Computed values

At the PBEsol ΔSCF on r2SCAN+rVV10 geometries level, a surface Zn atom (bonded to H and 3 O; 0.9 Å below the adsorbate-free surface's top heavy atom) beside the adsorbed product of the step SiH3* → SiH2* + H* (earlier: SiH3(NiPr2) dissociates at its bond to NiPr2) on bare wurtzite ZnO(10-10) (coverage 0.75 per nm²) (remark: its lab check passed, but had no case like this; the product may have lower forms) shows a Zn 2p3/2 binding energy shift relative to the substrate peak of 0.54 eV.